SG4 predicts that Zr4C2SO (R-3m, no. 166) has a theoretical bandgap of 0.0 eV.
r2SCAN meta-GGA gives Al3Y3AgCuZn (P-6, no. 174) a mean atomic volume of 20 Å³/atom.
r2SCAN meta-GGA predicts that Y4Hf3Si3O18 (Cm) has a theoretical minimum direct energy gap of 4.567 eV.
rev-vdW-DF2 gives V2AgTe4 (P3m1, no. 156) a mean atomic volume of 24 Å³/atom.